Calculated properties

formula & symmetry & case & functional & remark & result \\
\hline
H_i near the amorphous SiO2/amorphous InGaZnO4 interface, model 2 & - & 3.1 Å into the amorphous InGaZnO4 from interface 1, bonded to 1 O at charge +1, bonded to 1 Zn at charge -1 & TASK & one site in one model; shallow levels aren't counted & stable charge state q for any E_F in the a-InGaZnO4 gap 1 e \\
Mo(110) surface carrying 21.5 adsorbed fluorine atoms per nm², with no termination before adsorption & - & reaction 1/2 F2(g) → F(surface), 0.84 nm² cell & RPBE//r2SCAN+rVV10 & r2SCAN+rVV10 missed its lab check; a rebuilt layer, which a real surface needn't reach & cumulative average reaction energy up to this coverage, starting from zero -3.23 eV; mean reaction energy between 14.3 nm⁻² and this coverage -2.62 eV \\
Mg + Pb system (two neutral atoms in free space) & - & lowest electronic state found, head-on collision, by centre-of-mass energy & scalar-relativistic MP2 & not checked against measurements & distance of closest approach at 1000 eV 0.567 angstrom; distance of closest approach at 3000 eV 0.3919 angstrom \\
F2 on Si(100)(2×1) with a single OH and a single H on each dimer, the OH groups aligned on one side of the row & - & coverage 0.85 per nm², reacted: split into 2 × F (on Si), 1 F-F bond opened & r2SCAN+rVV10 & - & adsorption-induced vacuum level shift 0.22 eV \\
amorphous In-Ga-Zn oxide (In:Ga:Zn = 1:3:6) & - & O atom (bonded to 1 In, 1 Ga and 2 Zn; 3.52 Å from the defect) at interstitial H (charge -1; as a hydroxyl; nearest metals Ga at 2.4 Å, Zn at 2.6 Å, In at 2.7 Å, In at 2.7 Å and Zn at 3.0 Å) & r²SCAN & not checked against measurements; a learned potential made the glass; metals trap two of the electrons, and in HSE06 such forms are almost never as stable as charge +1; without the cell's charged background, about 0.2 eV higher per unit of positive charge; with the core hole its sign may differ & initial-state ΔBE(O 1s) vs. the O mean in the defect-free film 0.11 eV; initial-state contribution to the O 1s binding energy shift, referenced to the same atom with no defect present 0.11 eV \\
AlN(10-10) with one OH on each surface Al atom and one H on each surface N atom & - & Mo atom (in ClMoO2; bonded to 2 O and Cl, and to 2 O of the surface) of the adsorbed product of the step O-H* + MoO2Cl2 → O-MoO2Cl* + HCl, coverage 1.08 per nm² & PBEsol ΔSCF on r2SCAN+rVV10 geometries & its lab check passed, but had no case like this; the surface is metastable, as it has a lower form; its calibration, in a metal, may not carry over; the product may have lower forms; less sure, as electrons probably drifted into a level that the hole pulls down; functionals disagree widely; less sure for a transition metal in a compound & Mo 3d5/2 core ionization energy (relative to the vacuum level of the surface with no adsorbate, calibrated using one experimental peak) 236.82 eV \\
anatase-phase TiO2 with 1 Y substituted for Ti and 1 H inserted interstitially in a cell of 8 formula units & - & lowest arrangement found, stress-free, space group P1, the ideal anatase cell's axes a ≤ b & GGA-PBEsol & the same calculation in r2SCAN+rVV10 missed its lab check; the cell is polar, so this may be a frozen ferroelectric's response & soft-mode frequency (E ∥ a) 257 cm-1; soft-mode frequency (E ∥ b) 51 cm-1; c-axis soft-mode frequency 268 cm-1; fraction of the a-axis ionic permittivity due to the soft mode 0.22; relative contribution of the soft mode to the lattice dielectric constant along b 0.40; fraction of the c-axis ionic permittivity due to the soft mode 0.10 \\
diamond-cubic Ge & Fd-3m & interstitial F, at the measured lattice, charge +1, atom: F with 2 Ge at 1.90 Å, part of the defect & r2SCAN ΔSCF & such values missed their lab check, which had only other elements; one k-point can split like atoms by about 0.3 eV & F 1s core-level binding energy shift relative to interstitial F in charge state -1 3.86 eV; initial-state contribution to the F 1s core-level shift relative to interstitial F in charge state -1 3.41 eV; final-state relaxation contribution to the F 1s BE shift (reference: F interstitial at charge -1) 0.45 eV \\